| Compound | Case | Theory | Remark | Result |
|---|---|---|---|---|
| near-interface N_O in an a-Al₂O₃/a-InGa₃Zn₂O₈ stack | at a depth of 5.2 Å in amorphous Al₂O₃ from interface 1, 4-fold coordinated by Al | r2SCAN | one site in one model; a metastable level in HSE06; includes a wider rearrangement of the stack; the same calculation in HSE06 missed its lab check | Fermi level above the amorphous InGa₃Zn₂O₈ VBM at which charge states +3 and +2 have equal formation energy 0.68 eV; Fermi level above the amorphous InGa₃Zn₂O₈ VBM at which charge states +2 and 0 have equal formation energy 0.74 eV |
| interstitial O near the interface of amorphous HfO2 on amorphous InGa3Zn2O8 | 1.1 Å into the amorphous InGa3Zn2O8 from interface 1, bonded to 1 Hf + 1 O at charge +2, bonded to 1 Ga + 1 Hf + 1 In at charge -2 | r2SCAN | one site in one model; the glass itself may hold the carrier; includes a wider rearrangement of the stack; not converged with the cell's size; the same calculation in HSE06 missed its lab check | Fermi level above the amorphous InGa₃Zn₂O₈ VBM at which charge states 0 and -2 have equal formation energy 0.79 eV |